| compound | case | method | remark | site-averaged titanium effective coordination number | average bond length d_avg at the Ti site [angstrom] | average Bader effective charge of Ti [e] | average bond vector change in regions remote from the dopants [angstrom] |
|---|---|---|---|---|---|---|---|
| freestanding ZrO2 membrane with (-111) faces and 6 cation layers, derived from the monoclinic P21/c polymorph | with 2 H2O taken up on each face, doped with 1 Ti for Zr per 44 Å² cell, dopants in the outermost cation layer | r2SCAN+rVV10 | not checked against measurements | 4.7 | 1.913 | 2.30 | 0.01 |